At the HSEsol level, a (100)-oriented Zn2GaPN4 surface (I-4) (film 6.7 angstroms in thickness) (remark: doubtful: the cell's symmetry or starting geometry may have kept it from a lower structure) shows an ionization energy of 6.7 eV.
At the HSE06 hybrid DFT level, a (010)-oriented Cd6SSe5 surface (Cmmm) (film 16.8 angstroms in thickness) shows an ionization energy of 5.5 eV.
According to MS2, a (11-20) film of LiBr (about 8 Å thick, with I for the outermost Br) has an ionization energy of 7.0 eV.
At the HSE12 level, the (10-10) surface of Cd2ZnS3 (P63mc) (3.5 Å film) shows an ionization energy of 6.5 eV.
At the DFT (PBEsol) level, a (010)-oriented MgZn2O3 surface (Cc) (film 9.6 angstroms in thickness) shows an ionization energy of 5.6 eV.
At the r2SCAN+D3(BJ) level, a freestanding sheet of CaFAt (P4/nmm) (1 layer thick) shows an ionization energy of 6.0 eV.
At the HSE06 hybrid DFT level, the (110) surface of BaZrF6 (Cmme) (12.6 Å film) shows an ionization energy of 9.9 eV.
At the HSE06 hybrid DFT level, a (100)-oriented Ba2CrO3F surface (P4/nmm) (film 9.8 angstroms in thickness) shows an ionization energy of 3.4 eV.
At the HSE06 hybrid DFT level, a (11-20)-oriented AgTlO2 surface (R-3m) (film 8.6 angstroms in thickness) (remark: doubtful: this k-mesh is coarse for a metal) shows an ionization energy of 5.9 eV.
According to GAM, a freestanding sheet of MnPt3O8 (R-3m) (1 layer thick) (remark: not the ground state) has an ionization energy of 7.1 eV.
According to HSE06 hybrid DFT, a (11-20)-oriented CdInPS surface (R3m) (film 4.1 angstroms in thickness) has an ionization energy of 6.2 eV.
At the DFT (PBEsol) level, the (11-20) surface of Rb2O (R-3m) (8.3 Å film) shows an ionization energy of 2.0 eV.
According to HISS, the (100) surface of Cd5SSe4 (I-4) (14.3 Å film) has an ionization energy of 6.5 eV.
According to optB86b-vdW, a (010)-oriented La2SnO5 surface (Pbam) (film 9.7 angstroms in thickness) has an ionization energy of 4.7 eV.
According to rev-vdW-DF2, a sheet of Sc2S3 (P-3m1) (1 layer) has an ionization energy of 7.1 eV.
At the vdW-DF2 level, a (100)-oriented Ni5O8 surface (C2/m) (film 4.5 angstroms in thickness) (remark: not the ground state) shows an ionization energy of 5.8 eV.